Compound  Space group  System  Functional  Theoretical band gap [eV]  experiment
Se  C2221  +0.5% uniaxial strain along [100]  HSE06+D3(BJ)  1.63  unstrained Se (hexagonal tellurium structure): band gap 1.8 eV (298 K)
Ga4TeSe3  Cm  +2.4% uniaxial strain along [010]  SCAN  0.84  -
D022 Ni3V  I4/mmm  -  HISS  0.00  -
ordered InTe0.25Se0.25S0.5  P1  Cm-type order, 30% pairs of dissimilar atoms  HSE06+D3  1.35  -